YSc2N (space group R-3m)
functional: DFT (r2SCAN)
resistivity–mean free path product in the basal plane: 15.11 10⁻¹⁶ Ω m²
ρ0λ along c: 15.50 10⁻¹⁶ Ω m²